formula, space group, system, theory, magnetic moment per atom [μB/atom]
CoFeNi2, P4mm, +2% uniaxial strain along [001], PBE, 1.38
Cr10BGe6, P-31m, -, PBE, 0.62
orthorhombic BaSrRu2O6, Imm2, under biaxial strain of +0.5% in the (001) plane, PBE, 0.39
trigonal HfCrSb2, P-3m1, "(0001) plane strained biaxially by +2%, remaining dimensions unchanged", LDA, 0.00